a pair of neutral F and Fe atoms in vacuum (lowest electronic state obtained, classical binary collision, repulsive part of the potential only, energy in the centre-of-mass frame) was studied in scalar-relativistic Hartree-Fock (remark: not checked against measurements), where its momentum-transport cross section for collisions at 100 eV equals 2.28 Å², its momentum-transport cross section for collisions at 300 eV equals 1.25 Å², its momentum-transport cross section for collisions at 1000 eV equals 0.620 Å² and its momentum-transport cross section for collisions at 3000 eV equals 0.277 Å².
Within harmonic transition-state theory on RPBE//rev-vdW-DF2, scission of surface-bound WO(OH) into surface-bound WO and OH on W(110) is found to have a decadic logarithm of the forward rate coefficient in s⁻¹ at 200 °C of 1.2, a decadic logarithm of the forward rate coefficient in s⁻¹ at 300 °C of 3.2, a decadic logarithm of the forward rate coefficient in s⁻¹ at 400 °C of 4.7 and a log10 of the reverse rate constant in s⁻¹ at 300 °C, per site at unit coverages of 10.9.
Within r2SCAN, a free-standing 2.41 nm thick (100) film of CoSi (space group P213) (44 atomic layers, both faces Co/Si-terminated and cut 0.87 Å above the next Co/Si layer) (remark: magnetic here, unlike the bulk, perhaps spuriously) is found to have an interplanar spacing after geometry optimisation (planes 1 and 2 from the top, negative owing to their interchange) of -0.024 Å, an optimized spacing between layers 2 and 3, counted from the top surface of 0.607 Å and an optimized spacing between layers 3 and 4, counted from the top surface of 0.271 Å.
Within HSE06-D3//r2SCAN+rVV10, InEt3 adsorbed on hydroxylated α-Al2O3(0001), with 15.3 bridging OH per nm² (coverage 0.73 × 10¹⁴ cm⁻², molecular state) (remark: not checked against measurements) is found to have an adsorbate binding energy Eb (more negative = stronger binding) of -1.51 eV.
gaseous Fe(CO)3(CNMe) (name: tricarbonyl(methyl isocyanide)iron) was studied in PBE0-D3(BJ)//ωB97X-D3(BJ) (remark: a ground state's spin is unsure), where its singlet energy relative to the triplet (without ZPE) equals 0.36 eV.
Within optB88-vdW//rev-vdW-DF2, the reaction CH3CO* → CH3* + CO* on Mo(111) (remark: the same calculation in rev-vdW-DF2 missed its lab check) is found to have an activation energy (Ea) relative to the adsorbed reactant state of 0.71 eV.
The carbon–vacancy pair moving on the nitrogen sublattice in wurtzite AlN (path: the lowest for long-range travel within one plane, charge 0) was studied in r2SCAN (remark: not checked against measurements), where its migration energy equals 4.98 eV.
A Zn atom (bonded to 4 O; 3.86 Å from the defect) at an O vacancy (charge +2; the missing O was bonded to 4 Zn; nearest metals Zn at 2.2 Å, Zn at 2.3 Å, Zn at 2.5 Å, Zn at 2.6 Å and Zn at 2.7 Å) in non-crystalline In–Ga–Zn oxide with [In]:[Ga]:[Zn] = 1:3:6 was studied in LAK on r2SCAN geometries (remark: such values missed their lab check; a learned potential made the glass), where its ⁶⁷Zn quadrupole coupling C_Q (eQV_zz/h) equals 26.7 MHz.
the vapor-phase elimination of atomic H from GaH(OH2) to give Ga(OH2) was studied in r2SCAN-D4//ωB97X-D3(BJ) (remark: not checked against measurements), where its ΔE_diss(0 K) equals 2.81 eV.
outward C diffusion at PtSi(011) (Si-terminated) (axes b < a < c, 1.3 C atoms/nm², from its most stable site 2.37 to 4.73 Å deep to that up to 2.37 Å deep) was studied in RPBE on rescaled rev-vdW-DF2 geometries (remark: not checked against measurements), where its Ea (overall, without ZPE) equals 0.64 eV.
Within transition-state theory on r2SCAN+rVV10, bis(ethylcyclopentadienyl)ruthenium adsorbed on bare Ru(0001) (1.01 nm² cell, gas at 10 Pa) (remark: crowded by its periodic images; the adsorbed molecule has a nearly broken bond) is found to have a log₁₀ of the equilibrium fractional surface coverage of the undissociated molecule at 250 °C, reactions excluded of 0.0.
Within r2SCAN + T-matrix and Boltzmann transport, a carbon-on-oxygen substitution (C_{O}) in bixbyite In2O3 (space group Ia-3, cubic) (charge state +4, C relaxed off-center, resembling an interstitial–vacancy pair, free-carrier scattering neglected) (remark: this method missed its lab check on dopants that give free carriers; the defect's scattering is probably a little low; the change in the bonds probably reaches beyond the atoms calculated; rough, as an atom is too loosely held to be harmonic) is found to have a defect concentration giving ΔκL/κL,0 = −10% at room temperature of 1.3e+19 per cm³ and a defect concentration giving ΔκL/κL,0 = −50% at room temperature of 2.3e+20 per cm³.
An O atom (bonded to H and P; donating an H bond to O; O-P 1.56 Å) of intact adsorbed BuPO3H2 on OH-terminated m-HfO2(-111) (terminal OH: 2.3 nm⁻², bridging OH: 2.3 nm⁻²) (θ = 0.76 nm⁻²) was studied in r2SCAN+rVV10 (remark: at best metastable, as a reacted form is lower), where its oxygen–hydrogen bond length equals 1.01 Å, its H···O distance as donor D in D–H···O equals 1.63 Å and its vertical offset Δz from the highest non-H atom of the pre-adsorption surface equals 1.6 Å.
one hafnium atom incorporated on the tantalum sublattice of TaSi2 at 3.3 Å below the silicon-terminated (10-12) face was studied in r2SCAN+rVV10 on rescaled rev-vdW-DF2 geometries (remark: the same calculation in rev-vdW-DF2 missed its lab check on pure metals), where its substitution energy of Hf for Ta relative to bulk Hf and bulk Ta equals -0.03 eV and its E_seg (vs. equivalent site 4.2 Å deep, negative when this site is preferred) equals -0.08 eV.
N(CH3)2 adlayer on the Si-terminated NbSi2 (10-12) facet (slab area 1.53 × 10⁻¹⁴ cm² per cell) was studied in rev-vdW-DF2 (remark: the surface itself rearranges), where its work function Φ at 4.6 nm⁻² equals 3.39 eV, its average Bader charge per adsorbate at a coverage of 4.6 nm⁻² equals -0.76 e, its work function Φ at 5.2 nm⁻² equals 3.26 eV, its average Bader charge per adsorbate at a coverage of 5.2 nm⁻² equals -0.76 e, its work function Φ at 5.9 nm⁻² equals 3.08 eV and its average Bader charge per adsorbate at a coverage of 5.9 nm⁻² equals -0.76 e.
Interstitial Zn in rhombohedral YOF (space group R-3m) was studied in r2SCAN with HSE06 band edges (remark: a further charge may be stable; a lower state may be missing), where its maximum stable charge state equals 2 e and its lowest stable net charge equals 0.00 e.